Computed values

Compound	Symmetry	Theory	Net moment [μB/atom]
Cs2CdBr4	P21/m	GGA-PBE	0.00
K₂CrReO₆	#225	r²SCAN	0.00
CuGaBr₄	#112	rev-vdW-DF2	0.00
Mn₂Os(CN)₆	#162	r²SCAN	0.00